Simulation summary

compound, space group, case, theory, result
FeAu, R-3m, spins ferromagnetic, DFT-PBEsol, unit-cell parameter a 2.760 Å; unit cell dimension c 13.23 Å; mass density 14.44 g/cm³; average nearest-neighbor distance ⟨dNN⟩ 2.720 Å
RuNiCu₉Al, P3m1, -, DFT-PBEsol, unit-cell parameter a 4.043 Å; unit cell dimension c 9.968 Å; mass density 8.927 g/cm³; average nearest-neighbor distance ⟨dNN⟩ 2.443 Å
Cs₂RbTaS₂Se₂, Fmm2, -, hybrid DFT (HSE06), unit-cell parameter a 10.87 Å; lattice constant b 13.39 Å; unit cell dimension c 8.508 Å; mass density 4.048 g/cm³; average nearest-neighbor distance ⟨dNN⟩ 2.753 Å
Ta3VMn4Co8, Pm-3m, +1% biaxial strain in the (111) plane, DFT-PBEsol, unit-cell parameter a 5.850 Å; mass density 10.66 g/cm³; average nearest-neighbor distance ⟨dNN⟩ 2.491 Å; distance from cobalt to the closest atom in its first coordination shell 2.457 Å; maximum first-shell bond length around cobalt 2.990 Å; (111) out-of-plane strain -0.716 %